Computed values

Crystal; Theory; Remark; Energy of a surface-bond-breaking form relative to the ground-state intact form [eV]
4-atom W cluster supported on α-cristobalite SiO2(101) with a single-silanol density of 4.9 nm⁻²; r2SCAN+rVV10; "this method missed its lab check; reactions weren't searched for, so a lower one may exist"; -1.57